Simulation summary

Compound; Space group; System; Functional; Remark; Result
ZnCd2Te3; Imm2, no. 44; -; DFT-HSE06; -; total magnetic moment per atom 0.00 Bohr magnetons per atom
NiTmGe; Pnma, no. 62; (101) facet, no spin; DFT-r2SCAN; -; E_surf 1.30 J m⁻²
ReYBa2O6; Fm-3m, no. 225; -; Meep, on r²SCAN; -; "wire-grid polarisation extinction ratio for 365 nm light 2.7 dB; pass-axis transmittance of the wire grid at 365 nm 91 %"
Cd2GeSiP4; I-4, no. 82; temperature: 300; DFT-r2SCAN; -; "max. principal κL (300 K, BTE, r2SCAN) 13.10 W/(m K); isotopically pure average lattice thermal conductivity at 300 K (r2SCAN, BTE) 13.10 W/(m K); 4ph scattering rate Γ_4ph normalised by the total rate for heat-carrying modes at 300 K (BTE with r2SCAN force constants) 10.8 %; phonon mean-free-path at a normalised accumulated thermal conductivity of 0.5 at 300 K (Peierls–Boltzmann equation, r²SCAN) 472.6 nm; r2SCAN phonon thermal conductivity in the a direction at 300 K from Boltzmann transport theory 13.10 W/(m K); BTE-calculated b-direction phonon thermal conductivity κph at 300 K in r2SCAN 13.10 W/(m K)"
MoCa3N4; Pmn2_1, no. 31; -; DFT-r2SCAN; -; E_f -1.21 eV/atom
ErPm3; P6_3/mmc, no. 194; -; DFT-r2SCAN; 4f moments left out; "site magnetic moment (max.) 0.20 μB; magnetization 0.00 T; absolute DOS spin polarization at EF 0.00 %; energy change from FM to the most stable non-FM ordering -7 meV per magnetic atom"
MgHf2N3; Pnma; -; DFT-r2SCAN; -; "calculated density 10.46 g cm⁻³; formation energy ΔEcp relative to the most competing phases 5 meV per atom; crystal binding energy relative to isolated atoms 6.57 eV/atom; total density of states (TDOS) at EF 0.15 per eV per atom"
V2AgNaO4F4; P2/c, no. 13; -; DFT-r2SCAN; -; bulk modulus 61 GPa
Cd3BeTe4; P-43m; -; DFT-r2SCAN; -; electronic dielectric permittivity εel (r2SCAN meta-GGA) 7.42
Mg3CdSe4; P-43m; -; TASK; -; calculated direct–fundamental bandgap difference (TASK) 0.00 eV
Al3RuSc2; P6_3/mmc, no. 194; -; DFT-r2SCAN; -; "energy width of the hyperbolic regime 0.00 eV; metric chroma (C*) 4; color coordinate L* 79; redness (a*) 1; b* 4; smallest principal plasma frequency ħω_p 2.28 eV"
CrCa4N4; Pnma, no. 62; -; DFT-r2SCAN; -; "shear modulus G 39 GPa; E-modulus 99 GPa"
BiIn3Te2; I4/mmm; -; r²SCAN+rVV10; "without scattering by electrons; metallic, and in good metals electrons carry most of the heat; the lattice part leaves out scattering by electrons, so may be too high"; "electronic part of the thermal conductivity (WF law, r2SCAN, 300 K) 30.00 W/(m K); r2SCAN phonon thermal conductivity in the a direction at 300 K from Boltzmann transport theory 2.81 W/(m K); BTE-calculated b-direction phonon thermal conductivity κph at 300 K in r2SCAN 2.81 W/(m K); c-axis phonon thermal conductivity κph at T = 300 K (Boltzmann transport equation, r²SCAN meta-GGA) 1.10 W/(m K); isotopically pure average lattice thermal conductivity at 300 K (r2SCAN, BTE) 2.24 W/(m K); max. principal κL (300 K, BTE, r2SCAN) 2.81 W/(m K)"
ZnHgSeS; R3m, no. 160; -; Boltzmann equation in r²SCAN; -; "off-diagonal share of the lattice thermal conductivity at 300 K from r2SCAN Boltzmann transport 3.91 %; lattice thermal conductivity anisotropy ratio κ_max/κ_min at 300 K (BTE, r2SCAN) 2.00; 300 K lattice thermal conductivity (LTC) in the lowest-κ direction from r2SCAN Boltzmann transport calculations 1.21 W/(m K); mean relative phonon linewidth at 300 K (BTE, r2SCAN) 4.81 %; orientationally averaged κ_lat at 300 K from r2SCAN 2.02 W/(m K)"
NbTi2O6; P4_2/mnm, no. 136; (110) facet; DFT-r2SCAN; -; vacuum work function 4.70 eV
Sr3TeO6; P21/c; -; DFT-r2SCAN; -; bulk modulus 113 GPa
Sc3N2S; P-3m1; spin-orbit: if heavy; DFT-r2SCAN; -; "r2SCAN electron-phonon resistivity at 300 K in the lowest-resistivity direction, including any SOC correction 11.71 μΩ·cm; ρ_max/ρ_min over directions (r2SCAN, SOC-corrected where applicable) 5.55; electrical resistivity due to phonon scattering at 77 K in the Ziman approximation, using r2SCAN with any correction for spin-orbit interaction 0.62 μΩ·cm; r2SCAN phonon-limited temperature coefficient of resistivity α at 300 K with any correction for spin-orbit coupling 0.482 % per K; Drude relaxation time at 300 K (r2SCAN, with any spin-orbit correction) 20.8 fs; ωp (r2SCAN + SOC correction, if any) 3.82 eV"
Au2BaGeSe4; I222, no. 23; -; r²SCAN+rVV10; -; volume 27.5 A^3/atom
InCuSeS; I2_12_12_1, no. 24; gap: HSE06, wavelength: 1310, thickness: 500; r²SCAN with independent particles and HSE06's gap, where absorption reaches 1 per μm; -; absorption onset (α = 1 μm⁻¹) 1.10 eV
TaTiN; P3m1, no. 156; -; DFT-PBEsol; -; bulk modulus 247 GPa
Al2Cu2Te3S; C2, no. 5; -; DFT-r2SCAN; -; calculated electronic band gap 1.44 eV
SrLa2O4; Fd-3m; -; Boltzmann equation in the hybrid HSE06; -; "κC/(κP + κC) at 300 K (phonon BTE, HSE06) 4.54 %; highest-to-lowest directional ratio of lattice thermal conductivity κl at 300 K obtained by solving the BTE with HSE06 1.00; phonon thermal conductivity κph at 300 K in the direction of poorest heat conduction, calculated with HSE06 7.80 W/(m K); HSE06-BTE average phonon linewidth normalized by frequency at 300 K 2.87 %; average κL at 300 K (HSE06, BTE) 7.82 W/(m K)"
GaFeMn4; C2/m, no. 12; -; DFT-r2SCAN; -; "calculated density 7.17 g cm⁻³; formation energy ΔEcp relative to the most competing phases 4 meV per atom; crystal binding energy relative to isolated atoms 3.51 eV/atom; total density of states (TDOS) at EF 0.40 per eV per atom"
Ga2Mn5Si; I4/mmm, no. 139; (114) facet; DFT-r2SCAN; -; vacuum work function 4.45 eV
PtMgO3; R-3, no. 148; -; DFT-r2SCAN; -; bulk modulus 177 GPa
BaAgS2O8; C2/m, no. 12; -; HSE06, on the structure from r²SCAN, of the electrons alone, at long wavelengths; -; "birefringence δ 0.358; refractive index (RI) 1.764"
nickel(II) stannate (NiSnO3); R-3, no. 148; -; Boltzmann equation in r²SCAN; -; "off-diagonal share of the lattice thermal conductivity at 300 K from r2SCAN Boltzmann transport 1.80 %; mean relative phonon linewidth at 300 K (BTE, r2SCAN) 1.40 %"
VMnSbO6; P2_1/c, no. 14; -; r²SCAN+U; -; bulk modulus 122 GPa
Pt8Fe; I4/mmm, no. 139; -; phonons alone in PBEsol, with the spins held in order, at 300 K; -; "electron mean free path due to electron-phonon scattering at 300 K 9.5 nm; phonon-limited electrical resistivity at 300 K 9.23 μΩ·cm"
ZnAlON; Pmc21; -; perturbation theory (r²SCAN); -; AMSET input high-frequency relative permittivity 4.2
Mg2Nd5; C2/c, no. 15; -; DFT-r2SCAN; 4f moments left out; total magnetic moment per atom 0.00 Bohr magnetons per atom
ditantalum carbide (Ta2C); Pbcn, no. 60; -; r²SCAN, from the optical spectrum; -; Drude plasma frequency 2.85 eV